Calculated properties

crystal, symmetry, system, experiment, method, surface energy [J/m2]
TiLaF7(100) surface, "P2_1/c, #14", "outermost layer F, subsurface TiF4", -, r²SCAN, 0.28
AuEu2Ge3(010) surface, "Fmmm, #69", "outermost layer half a layer of Eu, subsurface AuGe3", -, r²SCAN, 1.10
Rh3CaB2(11-20) surface, "P6/mmm, #191", "outermost layer half a layer of Rh, subsurface CaRhB2", -, r²SCAN, 2.19
Rb3AsO4(010) surface, "Pnma, #62", "outermost layer Rb, subsurface O", -, r²SCAN, 0.37
AlGaF6(11-20) surface, "R-3, #148", "outermost layer half a layer of F, subsurface half a layer of F and F", -, r²SCAN, 0.98
Ti2BN(001) surface, "Cmcm, #63", "outermost layer Ti2BN, subsurface Ti2BN", -, r²SCAN, 2.94
Co3Y2Si5(021) surface, "Ibam, #72", "outermost layer Co3Y2Si5, subsurface Co3Y2Si5", -, r²SCAN, 1.77
Heusler Ru2MnSi, Fm-3m, "(111) surface, ending in half a plane of Si over Ru", -, r²SCAN, 3.08
BiAg5O4(10-1) surface, "P2_1/c, #14", "outermost layer half a layer of Ag, subsurface O, O, Ag2Bi, Ag2O4, Ag2Bi, O, O, 4 Ag and O", -, r²SCAN, 0.66
SnIn2Te(101) surface, "I-42d, #122", "outermost layer half a layer of In, subsurface Te", -, r²SCAN+rVV10, 0.56
B2 RhSc(100) surface, "Pm-3m, #221", "outermost layer half a layer of Rh, subsurface Sc", -, r²SCAN, 2.11
trirutile Al2TeO6(101) surface, -, "outermost layer O, subsurface Al, O, O and Te", -, r²SCAN, 1.52
LaNiRuSi2, I-4m2, "(001) surface, ending in half a plane of La over Si", -, r²SCAN, 1.45
CdTmCsTe3(011) surface, "Cmcm, #63", "outermost layer Cd, subsurface Te", -, r²SCAN+rVV10, 0.42
AlCdCuTe3(010) surface, "Cm, #8", "outermost layer AlCdCuTe3, subsurface AlCdCuTe3", -, r²SCAN+rVV10, 0.44
Sc6AsS5(131) surface, "C2/m, #12", "outermost layer Sc6AsS5, subsurface Sc6AsS5", -, r²SCAN, 0.65
BaAl2Si2O8, P-3, "(10-10) surface, ending in half a plane of BaO2 over AlSiO", -, r²SCAN, 1.30
Ti4TaC5, I4/m, "(100) surface, ending in TiC over TiC and TaC", -, r²SCAN, 2.54
BaCu2Ge2O7, Pnma, "(001) surface, ending in 2 O over 2 Cu", -, r²SCAN, 1.03
TbVO3, Pnma, "(100) surface, ending in 2 O over Tb", -, r²SCAN+U, 1.54
NiCa4O6(11-20) surface, "R-3c, #167", "outermost layer 2 Ca, subsurface 2 O", -, r²SCAN+U, 1.10
cubic double perovskite ReCrSr2O6(111) surface, -, "outermost layer half a layer of Cr, subsurface SrO3", -, r²SCAN, 1.68
rock-salt TaC, Fm-3m, "(100) surface, ending in TaC over TaC", TaC (phase not stated): mean surface energy 1.29 J/m² (1373 K), r²SCAN, 1.68
K2Cs(10-10) surface, "P6_3/mmc, #194", "outermost layer half a layer of K, subsurface 2 K and Cs2K", -, r²SCAN, 0.11
paolovite (SnPd2), -, "(001) surface, outermost layer Pd, subsurface Sn", -, r²SCAN, 1.26
TiGaLaO5(110) surface, "C2/c, #15", "outermost layer O, subsurface LaGaO", -, r²SCAN, 1.16
RhYSr2O6(010) surface, "P2_1/c, #14", "outermost layer O, subsurface O and Sr", -, r²SCAN, 1.24
ZrPbO4(112) surface, "I4_1/a, #88", "outermost layer 2 O, subsurface O", -, r²SCAN, 1.07
Al4Ti8CO3(10-10) surface, "P-3m1, #164", "outermost layer 2 Al (out of Ti4Al2), subsurface 4 Ti (out of Ti4Al2) and CO3", -, r²SCAN, 1.66
IrSr2(110) surface, "Fm-3m, #225", "outermost layer half a layer of IrSr2, subsurface IrSr2", -, r²SCAN, 0.63
AlZrAu2(111) surface, "Fm-3m, #225", "outermost layer half a layer of Al, subsurface Au", -, r²SCAN, 1.30
Ga4CuRhSc2(100) surface, "Amm2, #38", "outermost layer half a layer of ScCu, subsurface Ga", -, r²SCAN, 1.69